Calculated properties

When Au<sub>2</sub>RbCsF<sub>8</sub> (No. 44) is calculated with r²SCAN+D3(BJ)-ATM (remark: doubtful: the cell and its end members may not have kept one structure), the energy of mixing ΔE<sub>mix</sub> (reference states: CsAuF<sub>4</sub> and RbAuF<sub>4</sub>, both in space group Immm) is 3.785 meV per atom.